Fe2MnV3 in P-3m1 by DFT (r2SCAN) => magnetic moment per atom 0.3 μB per atom
V2In2Te5 in P3m1 by r2SCAN+rVV10 => magnetic moment per atom 0.0 μB per atom
Sc2CoSe4 in Fd-3m by r2SCAN+rVV10 => magnetic moment per atom 0.0 μB per atom
VCu2O3 in P-3 by r2SCAN+U (remark: the magnetic order is undecided) => magnetic moment per atom 0.0 μB per atom
Ga3CuO6 in P21/c by DFT (r2SCAN) => magnetic moment per atom 0.0 μB per atom
Mn23B6 in Fm-3m by DFT (r2SCAN) (remark: the magnetic order is undecided) => magnetic moment per atom 0.2 μB per atom
monoclinic GeAs in C2/m by r2SCAN+rVV10 => magnetic moment per atom 0.0 μB per atom
Ga3Sr2Si4 in P-3m1 by DFT (r2SCAN) => magnetic moment per atom 0.0 μB per atom
TaAg2SbO6 in Pmn21 by r2SCAN+rVV10 => magnetic moment per atom 0.0 μB per atom
rock-salt CoO by hybrid DFT (HSE06) => magnetic moment per atom 0.0 μB per atom
Ag2Zn2O5 in P-3m1 by DFT (r2SCAN) => magnetic moment per atom 0.0 μB per atom
Ti10Mn7C2 in I4/mmm by DFT (r2SCAN) (remark: the magnetic order is undecided) => magnetic moment per atom 0.0 μB per atom
Te2S in Pmc21 by r2SCAN+rVV10 => magnetic moment per atom 0.0 μB per atom
FeMgTe2 in P-3m1 by DFT (r2SCAN) => magnetic moment per atom 0.0 μB per atom
Cu2NdO4 in C2/c by DFT (r2SCAN) (remark: 4f moments left out) => magnetic moment per atom 0.0 μB per atom
CoBi2O4 in Fddd by DFT (r2SCAN) => magnetic moment per atom 0.0 μB per atom
SrMn2Co2Ga2Ge2 in P4mm by DFT (r2SCAN) => magnetic moment per atom 0.0 μB per atom
In5Fe4MnO15 in Cmcm by r2SCAN+U (remark: the magnetic order is undecided) => magnetic moment per atom 0.2 μB per atom
Hf2PtS5 in P1 by r2SCAN+rVV10 => magnetic moment per atom 0.0 μB per atom
Co4MoTaLi2 in P4/mmm by DFT-PBEsol => magnetic moment per atom 0.0 μB per atom
YTiNb in Pm by DFT (r2SCAN) => magnetic moment per atom 0.0 μB per atom
V3ScCa4O12 in Ia-3 by DFT (r2SCAN) => magnetic moment per atom 0.1 μB per atom
CuIrSi2 in Pmc21 by DFT (r2SCAN) => magnetic moment per atom 0.0 μB per atom
IrMgNaH6 in P4/nmm by DFT (r2SCAN) => magnetic moment per atom 0.0 μB per atom
Ge3Se7 in R-3m by r2SCAN+rVV10 => magnetic moment per atom 0.0 μB per atom
CuZrSbO5 in R3m by r2SCAN+rVV10 (remark: the magnetic order is undecided) => magnetic moment per atom 0.0 μB per atom
RhTa in P4/mmm by DFT (r2SCAN) => magnetic moment per atom 0.0 μB per atom
Cu2NiGeP4 in Cm by r2SCAN+rVV10 => magnetic moment per atom 0.0 μB per atom
W2Ag3O8 in C2/m by hybrid DFT (HSE06) (remark: the magnetic order is undecided) => magnetic moment per atom 0.1 μB per atom
Nb2Te3 in P63/mmc by r2SCAN+rVV10 => magnetic moment per atom 0.0 μB per atom
TaSr2P2 in Ibam by DFT (r2SCAN) => magnetic moment per atom 0.0 μB per atom
Mg2Ti2Se5 in I4/mmm by r2SCAN+rVV10 => magnetic moment per atom 0.0 μB per atom